DFT results

rev-vdW-DF2 on r2SCAN+rVV10 geometries run on organosilicate glass (SiCOH) with two methyl groups to three Si (modelled as Si27C18O45H54), one He atom, at one cell's bottleneck, centred 1.88 Å from the nearest atom of the undisturbed glass, closest contact He to H 2.03 Å (remark: not checked against measurements; the glass is a bond-switching model) finished: permeation barrier (highest point on the lowest-barrier path through the glass, relative to the free gas) = 0.19 eV, Ea for diffusion (highest transition state on the easiest route through the glass vs. the most stable site) = 0.23 eV
RPBE//rev-vdW-DF2 run on CH3CH(CH)NCH(ads) on CoAl(110) with Al/Co termination (remark: the same calculation in rev-vdW-DF2 missed its lab check) finished: energy of formation from CH4(g), NH3(g) and H2(g) = 5.56 eV